DFT results

crystal & space group & system & method & result \\
\hline
Mo3As2P & P-62c & - & PET-OMat-S (machine-learned potential) & shear modulus (Hill average) 119.8 GPa; Young's modulus (Hill average) 297.2 GPa; highest zone-centre vibration of the computed cell 358.1 cm⁻¹; energy of mixing from MoP and MoAs in the P-6m2 structure 18.05 meV/atom; Poisson's ratio (Hill average) 0.240; longitudinal speed of sound in a polycrystal 6.511 km/s \\
NaAgCdSiO$_4$ & I$\bar{4}$ & - & DFT-PBEsol & elastic constant C13 71.50 GPa; elastic constant C33 119.9 GPa; elastic constant C44 13.19 GPa; Poisson's ratio (Hill average) 0.400; longitudinal speed of sound in a polycrystal 4.857 km/s; transverse speed of sound in a polycrystal 1.987 km/s \\
LiMgH3 & R3c & +0.75% shear strain between [11-20] and [1-100] & mBEEF & theoretical smallest direct gap 5.069 eV \\
sodium platinum iodide Na$_2$PtI$_6$ & R$\bar{3}$ & +3% [11$\bar{2}$0] uniaxial strain, lateral dimensions fixed & optB86b-vdW & theoretical smallest direct gap 1.299 eV \\
gold fluoride AuF$_2$ & Cmce & uniaxial strain ∥ [001]: +1% & HSE06+D3(BJ) & theoretical band gap 0.0 eV \\
Ta-Rh-Ni compound TaRhNi$_4$ & F$\bar{4}$3m & biaxially strained by -0.75% in the (001) plane & SCAN+rVV10 & density of states within about 0.2 eV of the Fermi level 1.008 states/eV per atom \\
Rb$_4$I$_3$BrF$_4$ & Amm2 & - & AM05 & mean electron effective mass 0.85 m_e \\
ZrPtSTeSe$_2$ & Cm & - & DFT (r2SCAN) & density of states within about 0.4 eV of the Fermi level 0.136 states/eV per atom \\
ZrTiNi$_2$Cu$_2$In$_2$ & P$\bar{4}$m2 & - & DFT-PBEsol & bulk modulus 149 GPa \\
CsNO$_2$ & Amm2 & - & hybrid DFT (HSE06) & volume 21 Å³/atom \\
Co-Ni-Zn compound CoNiZn$_2$ & P4/mmm & - & hybrid DFT (HSE06) & volume 12 Å³/atom \\
yttrium palladium magnesium germanide YPdMgGe$_2$ & I$\bar{4}$m2 & - & DFT-PBEsol & volume 18 Å³/atom \\